Formula & Space group & Case & Functional & Nearest-neighbor Nb-As distance (charge state +2) [angstrom] & Magnitude of the Nb displacement from its lattice site for defect charge +2 [angstrom] & Nearest-neighbor Nb-As distance (charge state +1) [angstrom] & Magnitude of the Nb displacement from its lattice site for defect charge +1 [angstrom] \\
\hline
cubic AlIn3As4 & P-43m & niobium atom occupying an indium lattice site (Nb_In), chemically ordered alloy & DD-RSH-CAM & 2.48 & 0.02 & 2.52 & 0.02 \\